Computed values

* rhombohedral ordered Hf₀.₅Zr₀.₅Se₂ (space group No. 166), (112̄0) face, 9.9 Å film: PBEsol workfunction 4.92 eV
* tetragonal RuCuAl₄ (space group No. 123), (101) face, 6.7 Å film: LDA workfunction 4.31 eV
* orthorhombic Ta₃CN₂ (space group No. 38), (010) face, 9.2 Å film: PBE workfunction 4.45 eV
* rhombohedral cobalt aluminide (space group No. 166), (101̄0) face, 4.6 Å film: PBE workfunction 4.05 eV
* orthorhombic ordered W₀.₅Mo₀.₅Si₂ (space group No. 67), (110) face, 7.8 Å film: WC workfunction 4.85 eV
* PtInAl (space group F-43m), (110) surface, 6.6 Å film: PBE workfunction 4.39 eV
* tetragonal Sc₂Ni₂In (space group No. 127), (100) face, 7.1 Å film: r²SCAN workfunction 3.38 eV
* rock-salt VC (space group Fm-3m), (001) surface, 18.5 Å film: LDA workfunction 4.78 eV [experiment: VC (Fm-3m): work function = 3.85 eV (298 K)]
* NbSnS4 (space group P2/m), sheet, 1 layer: PBE+D3(BJ) workfunction 5.65 eV
* monoclinic ordered RuGe₀.₅Si₀.₅ (space group No. 4), (100) face, 14.4 Å film: PBE workfunction 4.56 eV
* fcc lanthanum (space group No. 225), (001) face, 7.7 Å film: PBEsol workfunction 2.91 eV [experiment: La (α, hexagonal, P63/mmc): work function = 3.5 eV]
* trigonal TaNbN (space group No. 156), (112̄0) face, 4.6 Å film: AM05 workfunction 3.04 eV